First-principles data

Gd10CoSnSb4 [No. 97] by PBE+U => net magnetization 4.92 μB per atom
SnC2N2Se2 [P-1], on the lattice of SnC2N2S2 by r²SCAN+rVV10 => mean distance to the closest neighbouring atom 1.493 Å, average distance from the Se site to its first coordination shell 1.773 Å